Calculated properties

Task: estimate the r2SCAN meta-GGA result for La4CoGe in C2/c.
Answer: magnetisation 0.053 T and spin polarisation at Fermi level 24 %